Simulation summary

1. bixbyite indium(III) oxide, V_O–Mg_In pair, q = +2, S = 1/2, 6-fold coordinated In site with a mean O–In distance of 2.19 Å, approximate C1 symmetry: PBEsol on HSE06 geometries spin population summed over all In atoms -0.01 electrons, spin population summed over all Mg atoms -0.01 electrons, spin population summed over all O atoms 1.02 electrons
2. single Cu interstitial in amorphous SiOₓ, x = 1.75, q = +1 e, Fermi level in mid-gap, arithmetic mean over the global-minimum sites of the cells: r2SCAN meta-GGA (remark: not checked against measurements; the glass is a bond-switching model) E_sol (ref. bulk Cu) 2.69 eV, solution energy relative to an isolated Cu atom -1.21 eV
3. 4H-silicon carbide, Be_C center, 4H structure, k site of the C sublattice, defect charge -2, phonon-carrier scattering excluded, isotropic average: r2SCAN + T-matrix and Boltzmann transport (remark: this method missed its lab check on dopants that give free carriers; the defect's scattering is probably a little low; the change in the bonds probably reaches beyond the atoms calculated) defect concentration giving Δκ_L/κ_L,0 = −10% at room temperature 1.3e+19 cm^-3, defect concentration giving Δκ_L/κ_L,0 = −50% at room temperature 2.4e+20 cm^-3
4. RhSi (Pnma), free-standing 0.32 nm thick (001) film, 4 atomic layers, both faces Si-terminated and cut 0.93 Å above the next Rh layer, 300 K, current along [100]: r2SCAN meta-GGA (remark: not checked against measurements; the relaxation wasn't fully converged; magnetic here, unlike the bulk, perhaps spuriously; functionals differ widely on its moments) G_ball/W 2.43 G₀/nm, ballistic conductance per unit area 0.590 ×10¹⁵ S/m², ballistic conductance per unit area relative to bulk 5.04, σ/σ_bulk in the constant relaxation time approximation with τ = τ_bulk 9.38, majority-spin fraction of the ballistic conductance 71 %
5. SiH3(NiPr2) adsorbed on fluorinated β-Ga2O3(010), with 2.9 terminal F and 8.7 bridging F per nm², coverage 0.73 per nm², intact: r2SCAN+rVV10 (remark: the surface is metastable, as it has a lower form; at best metastable, as a reacted form is lower in r2SCAN+rVV10) shortest bond length between an H atom of the adsorbate and an Ga atom of the surface 1.70 Å, largest change in d(Si–H) from the free to the adsorbed molecule 0.114 Å, largest change in d(Si–N) from the free to the adsorbed molecule -0.033 Å, largest change in d(C–N) from the free to the adsorbed molecule 0.015 Å
6. the product complex of the gas-phase protolysis Ru(EtCp)(dmpd) + HCl → Ru(EtCp)Cl + Hdmpd, singlet; Hdmpd: 2,4-dimethyl-1,3-pentadiene, dmpd: 2,4-dimethylpentadienyl: ωB97X-D3(BJ) distance between the H and C atoms that become bonded in the reaction 1.10 Å, Mayer bond order (MBO) of the H–C bond created during the reaction 0.95
7. adlayer of COD on Pt(111), 1.69 nm² cell, cod: 1,5-cyclooctadiene: r2SCAN+rVV10//rev-vdW-DF2 (remark: not checked against measurements; at best metastable in rev-vdW-DF2; a forced packing, past saturation) E_ads per adsorbate at 4.7 nm⁻² (average, negative = bound) -0.02 eV
8. rutile stannic oxide (P4₂/mnm), Ti_Sn center, most stable configuration of each charge state: HSE06 hybrid DFT (remark: not checked against measurements) defect relaxation volume for q = 0 -5.1 Å³, slope of the defect formation energy versus biaxial strain in the (001) plane (tensile positive) for charge state 0 57 meV/%, slope of defect formation energy vs. axial tensile strain, uniaxial stress in the [100] direction, q = 0 12 meV/%
9. threefold-coordinated Si atom bonded to two Si and one O, close to the HfO₂/Si(001) interface, 0.6 Å into the Si from interface 2, the lower (001) face of Si against HfO2, total charge 0, reaction: Si-H → H in one of that atom's back bonds: RPBE + transition-state theory with a kT/h prefactor (remark: one path at one site in one model; the same calculation in HSE06 missed its lab check) log10 of the ZPE-corrected forward rate constant in s⁻¹ at 125 °C -10.1, log10 of the ZPE-corrected forward rate constant in s⁻¹ at 400 °C -0.5
10. Heusler Ni₂TiGa, structure optimized with r2SCAN: r2SCAN with spin–orbit coupling (remark: the lattice has imaginary phonons at 295 K in one or more functionals) ρ₀λ product (constant mean free path approximation) 9.77 ×10⁻¹⁶ Ω m²
11. a-InGaZnO₄ at a low density of 4.75 g/cm³, O atom (bonded to 2 Ga and 1 Zn; 2.82 Å from the defect) (the lower in coupling of 2 such) at an O vacancy (charge 0; the missing O was bonded to 1 In, 1 Ga and 1 Zn; nearest metals Ga at 1.5 Å, In at 1.9 Å, Zn at 2.2 Å, Ga at 3.3 Å and Ga at 3.4 Å): HSE06 on r2SCAN geometries (remark: such values missed their lab check; a learned potential made the glass) ¹⁷O QCC (C_Q) -4.34 MHz
12. Me2O adsorbed on α-cristobalite SiO2(101) with 4.9 single silanols per nm², non-dissociative adsorption, θ = 0.61 nm⁻²: RPBE-D3//r2SCAN+rVV10 (remark: the same calculation in r2SCAN+rVV10 missed its lab check) electronic adsorption energy ΔE_ads, exothermic negative -0.56 eV
13. NH₄⁺-assisted cleavage by F⁻ of the Si–O bond in a SiF₃-OSi(OH)₃ cluster representing SiO₂ in water, 3 additional explicit water molecules, 1 M preassociated etchant, associative pathway: LC-ωPBE-D3(BJ)/SMD//B3LYP-D4 (remark: this method missed its lab check) ΔG of adduct intermediate IM4 with respect to the separate reactants at 25 °C -4.8 kJ/mol, ΔG(TS5, Si-O breaking) at 25 °C relative to separated reactants -1.3 kJ/mol, G_rel of the product complex (25 °C, reference: infinitely separated reactants) -26.4 kJ/mol
14. gaseous PtI3⁺, triplet, rearranged, cation of: platinum triiodide: ωB97X-D3(BJ) (remark: a ground state's spin is unsure) minimum Pt-I distance 2.465 Å
15. free-standing (011)-oriented film of polar orthorhombic HfO₂ (Pmn21, 5 cation layers thick), indexed on a 3.4 × 5.1 × 3.8 Å cell, with 2 H2O taken up on each face per 43 Å² cell, faces named by its polarization as cut: r2SCAN+rVV10 (remark: not checked against measurements; the film left that phase as it relaxed, and what it became depends on the search) ⟨d(M–OH)⟩ for μ_2-OH on the P− face 2.19 Å, average QTAIM charge of OH with 2 cation neighbors at the surface with negative polarization charge -0.68 e, mean M–(μ_1-H₂O) distance on the P− side 2.30 Å, mean q_Bader of H₂O bound to 1 cation (P− surface) 0.00 e
16. metathesis reaction NbCl₅ + SiH(CH₃)₃ → NbHCl₄ + SiCl(CH₃)₃ in the gas phase: transition-state theory with Eckart tunneling on PW6B95-D3(BJ)//ωB97X-D3(BJ) (remark: not checked against measurements) log10 of the high-pressure-limit rate constant (cm³ molecule⁻¹ s⁻¹) at 100 °C -20.6, log10 of the high-pressure-limit rate constant (cm³ molecule⁻¹ s⁻¹) at 200 °C -19.4, log10 of the high-pressure-limit rate constant (cm³ molecule⁻¹ s⁻¹) at 300 °C -18.6, log10 of the high-pressure-limit rate constant (cm³ molecule⁻¹ s⁻¹) at 400 °C -18.0